Computed values

compound	space group	experimental value	theory	high-frequency dielectric constant ε_∞ (r2SCAN)
SrCa2I6	P312	-	r²SCAN	3.55
KAlSiTe4	P4/nbm	-	r²SCAN	5.92
BaO	R3m	BaO (Fm-3m): electronic permittivity 4 (298 K)	r²SCAN	3.95
SnAsBr	P-3m1	-	r²SCAN	7.42
MgAl2Se4	R-3m	-	r²SCAN	5.25
lead zirconium oxide	Pbam	electronic permittivity 4.8	r²SCAN	5.65
magnesium orthotellurate	R-3	-	r²SCAN	3.12
CdGaSbS4	I-4	-	r²SCAN	9.57
chalcopyrite silver aluminum disulfide	-	-	r²SCAN	5.33
Rb2Ba2CeO5	C2	-	r²SCAN	3.74
NaCaIBr2	C2/m	-	r²SCAN	2.97
CsBrF	I4/mmm	-	r²SCAN	2.84
CsZnAs	Cmce	-	r²SCAN	7.82
hexagonal YGaO3	P6_3cm	-	r²SCAN	3.90
RbKTa2O6	R3m	-	r²SCAN	4.85
Sr2ScO3Cl	P4/nmm	-	r²SCAN	3.59
K2SiP2	Ibam	-	r²SCAN	5.04
Cu4TiSe4	P-43m	-	r²SCAN	9.61
LiGeBr3	R-3	-	r²SCAN	4.63
Rb3(NO2)I2	C2	-	r²SCAN	2.51
dirubidium disulfide	Immm	-	r²SCAN	2.78
scheelite-type lead(II) tungstate	-	electronic permittivity 4.3 (single crystal, in the basal plane, 293 K, infrared reflectivity oscillator fit)	r²SCAN	4.57
Ra2SrBr6	Immm	-	r²SCAN	3.07
Ag2HgSI2	Cmc2_1	-	r²SCAN	5.51
BaZnB2O5	C2	-	r²SCAN	2.87
LiInRh4O8	F-43m	-	r²SCAN	7.29
Cs3KHBr5	P6_3/m	-	r²SCAN	2.87
zinc squarate	I-4	-	r²SCAN	3.24
bismuth orthoniobate	P2/c	-	r²SCAN	6.25
LiSmS2	R-3m	-	r²SCAN	5.55
RbYZnS3	Cmcm	-	r²SCAN	4.46
ZnGaSe2	P3m1	-	r²SCAN	6.55